Sr2RuBiO6 (Fm-3m) | MVS | largest spin moment on one atom 2.273 μB
MnBO$_3$ (R-3c, no. 167), in the YbBO$_3$ lattice | PBEsol | largest spin moment on one atom 3.960 μB
InSnCrCl$_6$ (P3, no. 143), [1-100], [11-20] shear strain component = +3% | vdW-DF-cx | largest spin moment on one atom 2.776 μB
FePd$_2$Cu (I4/mmm, no. 139), UUDD spin arrangement | PBEsol | largest spin moment on one atom 3.152 μB | energy relative to the parallel start 87.12 meV per Fe atom | density of states within about 0.4 eV of the Fermi level 0.703 states/eV per atom
CrPSiO (Pmc2$_1$, no. 26), parallel magnetic moments | HSE06 | largest spin moment on one atom 4.031 μB
InCuFe2Se4 (I-42m) | HSE06 | largest spin moment on one atom 3.408 μB
TlMnF3 (Pm-3m) | LDA (remark: doubtful: the result may have an error that comes from the set-up or the analysis) | largest spin moment on one atom 4.088 μB; vs observed: ordered moment = 4.9 μB (cubic perovskite, for Mn, 4.2 K, neutron diffraction)
Ag2FeCuP2O8 (P-4), on the lattice of Ag2FeCuAs2O8 | HSE06 (remark: doubtful: it relaxed to a cell whose proportions differ from the given one's by over 8%) | largest spin moment on one atom 3.570 μB